DFT results

Task: estimate the r²SCAN+U result for V₂BO₄ (space group Fd-3m).
Answer: largest atomic magnetic moment 1.69 μB, magnetisation μ_0M 0.00 T, magnitude of the spin polarisation of the Fermi-level density of states 0.0 % and ferromagnetic stabilization energy relative to the lowest competing magnetic order -335 meV per magnetic atom

Q: What does DFT-r2SCAN give for PrLuO₃ (space group Pnma)?
A: The atomic volume is 14 Å3/atom.

Q: What does DFT-r2SCAN give for TiV₂B₂ (space group Pmc2₁)?
A: The atomic volume is 10 Å3/atom.

Task: estimate the DFT-r2SCAN result for TiW₅C₆ (space group R-3m).
Answer: shear modulus 274 GPa and modulus of elasticity 663 GPa

Task: estimate the DFT-PBE result for CaSnTe₂ (space group P4/mmm).
Answer: enthalpy of formation -1.0 eV per atom

Task: estimate the DFT-r2SCAN result for Nb5Si3C (space group P63/mcm).
Answer: crystal density 7.05 g/cm^3, decomposition energy (negative if stable) 0 meV/atom, E_coh 6.70 eV per atom and N(E_F) 0.48 per eV per atom

Task: estimate the r²SCAN+rVV10 result for beryllium polyphosphate (space group P6₂22).
Answer: enthalpy of formation -2.5 eV per atom

Task: estimate the r²SCAN+rVV10 result for Ca2Sb (space group I4/mmm).
Answer: total magnetic moment per atom 0.0 μ_B/atom

Task: estimate the DFT-r2SCAN result for LaFeNi₄ (space group P6/mmm).
Answer: crystal density 8.24 g/cm^3, decomposition energy (negative if stable) 24 meV/atom, E_coh 4.72 eV per atom and N(E_F) 0.63 per eV per atom

Task: estimate the r²SCAN+U result for AlCrV2O6 (space group R3).
Answer: enthalpy of formation -2.7 eV per atom

Task: estimate the r²SCAN+U result for Na-ordered γ-NaCo₂O₄.
Answer: crystal density 4.52 g/cm^3 and decomposition energy (negative if stable) -8 meV/atom

Q: What does PBEsol against the same mixture give for LaCuBi₂ (space group P4/nmm) (compare: mixture)?
A: The ΔE vs. competing-phase mixture (PBEsol) is -50 meV/atom.